Simulation summary

second intermediate in the aqueous cleavage of the Si-O bond of Si(CH3)(OH)2-OSiH3 (a cluster model of a low-k organosilicate) by HF with H3O⁺, 3 further explicit waters, etchant at 1 mol/L, its parts already together, associative path; at this point: adduct by ωB97M-V/SMD//B3LYP-D4 => Si–O(leaving group) Wiberg bond index 0.35, IAO charge on the central Si atom 1.85 e, IAO partial charge of the leaving oxygen atom -0.85 e, WBI of the newly formed Si–F bond 0.53